{"compound": "In4P2BiSb", "space_group": "P-4m2", "method": "DFT-PBEsol", "volume per atom [Å³ per atom]": 30.5}
{"compound": "Al2S2Te", "space_group": "I41md", "method": "DFT (LDA)", "volume per atom [Å³ per atom]": 24.0}